An O atom (bonded to 3 Ga; 3.38 Å from the defect) at an O vacancy (charge 0; the missing O was bonded to 1 In, 1 Ga and 2 Zn; nearest metals Zn at 1.8 Å, Ga at 1.9 Å, In at 2.0 Å, Zn at 2.5 Å and Zn at 3.7 Å) in amorphous InGaZnO4 (cooled at 270 K/ps) was studied in HSE06 on r2SCAN geometries (remark: such values missed their lab check; a learned potential made the glass), where its ¹⁷O C_Q equals 4.97 MHz.